Formula; Symmetry; Case; Functional; ΔHf [eV per atom]
Sr2ZrSe4; Cm; -; r2SCAN meta-GGA; -1.97
GaCuGe2P4; I-4; non-spin-polarized; r²SCAN+rVV10; -0.24
Ni3Sb2O8; Cm; -; r²SCAN+U; -1.09
BiCdLi; F-43m; -; r²SCAN+D4; -0.28
Ag2CuO(SeO3); P21/m; -; r²SCAN+rVV10; -0.56
HfSn3O5; I4mm; -; r²SCAN+rVV10; -2.06
TiTaF7; C2221; -; r²SCAN+U+rVV10; -3.42
Al2FeTa; P3m1; -; r2SCAN meta-GGA; -0.19
CdNaOF; P4/mmm; -; r2SCAN meta-GGA; -2.04
Au2CoFe; P4/mmm; -; r2SCAN meta-GGA; 0.15
PdAl2O4; C2/m; -; r2SCAN meta-GGA; -2.47
Mg2Gd2O5; P21/m; -; r2SCAN meta-GGA; -3.32
Sn3MgTe4; Pm-3m; -; r²SCAN+rVV10; -0.43
Zr4Sb2O13; Cc; non-spin-polarized; r2SCAN meta-GGA; -2.86
HfTi2N4; Pnma; -; r2SCAN meta-GGA; -1.69
MoLaS3; Pnma; -; r²SCAN+rVV10; -1.67
TaTiTbN4; P21/c; -; r2SCAN meta-GGA; -1.65
RbSbO3; R-3; -; r2SCAN meta-GGA; -1.74
Re4La2SrO12; Pm; -; HSE06 hybrid DFT; -2.17
AuTlSe2; P4/mbm; -; optB86b-vdW; -0.19
InSiS; P-3m1; -; r²SCAN+rVV10; -0.46
AlY3N4; Cmc21; -; r2SCAN meta-GGA; -1.83
Ti2GaSiN5; P21/c; -; r2SCAN meta-GGA; -1.24
Ti4PtN3; R-3m; -; r2SCAN meta-GGA; -1.66